1. orthorhombic La-Ni-Al compound La₆Ni₂Al (Immm): r2SCAN calculated electronic band gap 0.00 eV
2. tetragonal ordered LiIn₀.₅Ga₀.₅Te₂ (I4̄): r²SCAN + SOC r2SCAN band gap with spin-orbit coupling 1.83 eV
3. tetragonal Zn-Ga-Al compound ZnGa₂Al (P4/mmm): r2SCAN Ga quadrupolar coupling constant C_Q (absolute value) 8.70 MHz, highest ν_NQR(Ga) 4.51 MHz, EFG V_zz (Al) -0.12 ×10²¹ V/m², EFG asymmetry parameter η at the Al site 0.00, Al quadrupolar coupling constant C_Q (absolute value) 0.431 MHz, highest ν_NQR(Al) 0.129 MHz
4. rhombohedral Cu₃NbTe₃Se (R3m): r²SCAN+rVV10 bulk-to-shear modulus ratio 1.53, longitudinal sound velocity v_L 3.43 km/s, speed of sound (transverse waves) 2.03 km/s, average acoustic velocity 2.25 km/s, Debye temperature 229 K, amorphous limit of the lattice thermal conductivity 0.49 W/(m K)
5. orthorhombic yttrium platinum silicide Y₂Pt₂Si₃ (Cmcm): r2SCAN plasma frequency ω_p 2.56 eV, r.m.s. Fermi speed 3.56 ×10⁵ m/s, product of electrical resistivity ρ and carrier mean free path λ 30.7 ×10⁻¹⁶ Ω m², minimum plasma frequency 1.92 eV, maximum plasma frequency 3.14 eV, ρ_0λ along the best axis 21.5 ×10⁻¹⁶ Ω m²
6. tetragonal Zr-V-Ag compound Zr₂VAg (P4/mmm): r2SCAN site-averaged V spin moment (incl. induced contributions) 1.67 Bohr magnetons
7. tetragonal ordered Hf₀.₅Zr₀.₅Co₂B₂ (P4/mmm): r2SCAN incompressibility 252 GPa
8. monoclinic Au-Zn-Ga compound Au₆ZnGa₂ (C2/m): r2SCAN imaginary part of the interband dielectric function at 3 eV 7.2, imaginary part of the interband dielectric function at 5 eV 4.8
9. rhombohedral yttrium aluminum hydride YAlH₆ (R3̄m): r2SCAN in-plane electron effective mass m*_ab 0.25 m_0, electron effective mass m_e* along the c direction 1.1 m_0
10. trigonal magnesium hafnium chloride MgHfCl₆ (P3̄1c): r²SCAN+rVV10 shifted to the HSE06 gap absorption threshold for vertical transitions at α = 1 μm⁻¹ 5.50 eV, calculated absorption edge offset above E_g 0.08 eV, absorption threshold for vertical transitions at α = 10 μm⁻¹ 5.61 eV, α at 589 nm (direct transitions only) 0.00 per μm, ideal PCE at 0.5 μm absorber thickness (direct transitions only) 0.0 %
11. orthorhombic Sr-Mg-Pd compound SrMg₂Pd (Cmcm): r2SCAN imaginary part of the interband dielectric function at 0.5 eV 77, imaginary part of the interband dielectric function at 0.75 eV 43, imaginary part of the interband dielectric function at 1 eV 29, imaginary part of the interband dielectric function at 1.25 eV 25, imaginary part of the interband dielectric function at 1.5 eV 13, imaginary part of the interband dielectric function at 2 eV 7.2
12. trigonal TiV₂Se₄S₂ (P3m1): HSE06 calculated minimum direct energy gap 0.88 eV
13. triclinic CsPO₂S (P1̄): r²SCAN+rVV10 bulk-to-shear modulus ratio 2.45, longitudinal sound velocity v_L 2.96 km/s, speed of sound (transverse waves) 1.52 km/s, average acoustic velocity 1.70 km/s, Debye temperature 179 K, amorphous limit of the lattice thermal conductivity 0.42 W/(m K)
14. LuFe2O4 (C2/m): r²SCAN+U number of electrons in occupied 5d states per Lu atom 1.2, occupied Lu 5d band center relative to the Fermi level -5.31 eV, number of electrons in occupied 4f states per Lu atom 14, occupied Lu 4f band center relative to the Fermi level -4.28 eV, number of electrons in occupied 3d states per Fe atom 5.9, occupied Fe 3d band center relative to the Fermi level -6.04 eV
15. beta-Ba₃Ge₄: r2SCAN mean Bader charge on barium atoms 1.23 e, mean Bader charge on germanium atoms -0.92 e
16. monoclinic yttrium osmium silicide Y₅Os₄Si₁₄ (P2₁/c): r2SCAN number of electrons in occupied 4d states per Y atom 2.2, occupied Y 4d band center relative to the Fermi level -2.90 eV, number of electrons in occupied 5d states per Os atom 7.3, occupied Os 5d band center relative to the Fermi level -3.00 eV, number of electrons in occupied 3p states per Si atom 2.8, occupied Si 3p band center relative to the Fermi level -3.63 eV
17. TiPd14Sn (P4/mmm): r2SCAN distance between the nearest titanium and palladium atoms 2.73 Å, minimum Pd–Pd interatomic distance 2.75 Å, distance between the nearest palladium and tin atoms 2.77 Å
18. Y2AuSi2 (P4/mbm): r2SCAN bare intraband plasma frequency ħω_p 3.49 eV, minimum principal-axis bare plasma energy ħω_p,min 3.25 eV, lowest volume plasmon energy E_p 14.91 eV, absorptance averaged over the solar spectrum in the opaque limit 50 %, daylight transmittance of a 10 nm film 23 %, hyperbolic window width 0.00 eV
19. hexagonal titanium germanide Ti₂Ge (P6̄2m): r2SCAN mean Bader atomic volume of titanium 12.4 Å³, mean Bader atomic volume of germanium 24.0 Å³
20. K4Cd2SnGe (Amm2): r²SCAN shifted to the HSE06 gap long-wavelength refractive index 3.36, high-frequency relative permittivity 11.3, n at 589 nm 3.71, long-wavelength refractive-index anisotropy 0.747, birefringence at a wavelength of 589 nm 1.947, absorption threshold for vertical transitions at α = 1 μm⁻¹ 0.67 eV
21. orthorhombic Co-Pd-Ga compound Co₃Pd₂Ga₈ (Cmmm): r2SCAN mean Bader charge on cobalt atoms -0.46 e, mean Bader charge on palladium atoms -0.83 e, mean Bader charge on gallium atoms 0.38 e
22. ZrPdP (P-62m): r2SCAN EFG V_zz (Zr) -4.31 ×10²¹ V/m², EFG asymmetry parameter η at the Zr site 0.05, Zr quadrupolar coupling constant C_Q (absolute value) 18.4 MHz, highest ν_NQR(Zr) 5.50 MHz
23. CsBeVSe3 (Cmcm): r²SCAN+rVV10 shifted to the HSE06 gap refractive index for 589 nm light polarised parallel to the a-axis 1.96, refractive index at 589 nm for light polarized along b 2.50, refractive index n_c at 589 nm 2.63
24. tetragonal potassium ytterbium bismuth phosphide K₂Yb₂BiP (P4mm): r²SCAN+rVV10 energy above the convex hull 132 meV/atom, cohesive energy E_c 2.92 eV/atom, density ρ 5.33 g cm⁻³, formation energy with SOC -0.827 eV/atom
25. hexagonal KSrBe₂(BO₃)₂F (P6₃/m): r2SCAN effective mass of holes in the a–b plane 2.2 m_0
26. cubic Hf-Ni-Rh-Ga compound HfNiRhGa (F4̄3m): r2SCAN incompressibility 188 GPa
27. Ba2LaBiO6 (I4/m): r2SCAN distance between the nearest bismuth and oxygen atoms 2.11 Å, distance between the nearest lanthanum and oxygen atoms 2.34 Å, distance between the nearest barium and oxygen atoms 2.81 Å
28. monoclinic Sc₆AsP₂Te₃ (C2/m): r2SCAN distance between the nearest scandium and phosphorus atoms 2.64 Å, distance between the nearest scandium and arsenic atoms 2.70 Å, distance between the nearest scandium and tellurium atoms 2.95 Å
29. orthorhombic Sc-Hf-Zr compound ScHf₂Zr₇ (Immm): r2SCAN resistivity–mean free path product along the worst axis 25.8 ×10⁻¹⁶ Ω m²
30. tetragonal barium iron chloride BaFeCl₄ (I4₁22): r²SCAN+U+rVV10 distance between the nearest iron and chlorine atoms 2.31 Å, distance between the nearest barium and chlorine atoms 3.10 Å
31. Tl3Mg2ZnF9 (P-3m1): HSE06 calculated minimum direct energy gap 5.28 eV, calculated E_g (with SOC) 4.95 eV, calculated minimum direct band gap with spin-orbit coupling 5.09 eV
32. orthorhombic La-Al compound La₅Al₂ (Ibam): r2SCAN (remark: metallic, and in good metals electrons carry most of the heat) bulk-to-shear modulus ratio 2.86, longitudinal sound velocity v_L 3.17 km/s, speed of sound (transverse waves) 1.55 km/s, average acoustic velocity 1.74 km/s, Debye temperature 164 K, amorphous limit of the lattice thermal conductivity 0.35 W/(m K)